1. MnNiSc (space group Imma): r2SCAN magnetic moment 1.00 Bohr magnetons per atom
2. Ag8Ga2Sn (space group Imm2): r2SCAN spectral reflectance R(λ) at 450 nm 68 %, spectral reflectance R(λ) at 550 nm 56 %, spectral reflectance R(λ) at 633 nm 67 %, spectral reflectance R(λ) at 650 nm 71 %